DFT results

formula & space group & system & theory & volume [Å^3/atom] \\
\hline
Sr$_{2}$BiTaO$_{6}$ (strontium bismuth tantalum oxide) & Pmm2, #25 & pressurized to 6 GPa & vdW-DF2 & 16.7 \\
Al2YLuO6 & P4/mmm, no. 123 & at 6 GPa & GGA-PBEsol & 9.7 \\
Li2Sn & Fm-3m & - & GGA-PBEsol & 22.5 \\
In$_{2}$HfSiO$_{7}$ & Cm, #8 & - & GGA-PBEsol & 13.5 \\